Q: What does r²SCAN on HSE06 geometries give for Hf on Al's site next to a vacancy of O in alpha-Al2O3 in R-3c (charge -1, spin 1, about C1 symmetry, nucleus: Al with 5 O at 1.83 to 2.07 Å, 2.65 Å from the atom with the most spin, mean of 2 alike) (remark: the ground state is unsure; the isotropic part lacks core polarization)?
A: The isotropic component of the aluminum-27 hyperfine interaction is 150 MHz and the ²⁷Al anisotropic hyperfine constant b (A∥ = a + 2b) is 8.76 MHz.

Task: estimate the DD-PBE0 on HSE06 geometries result for the (H$_\text{i}$ + Ca$_\text{Al}$) complex in Al1 N1 (charge +1, spin 1/2, about C1 symmetry, nucleus: Al with 4 N at 1.85 to 1.91 Å, 1.91 Å from the atom with the most spin) (remark: the isotropic part lacks core polarization).
Answer: isotropic component of the aluminum-27 hyperfine interaction -27.9 MHz and ²⁷Al anisotropic hyperfine constant b (A∥ = a + 2b) 0.90 MHz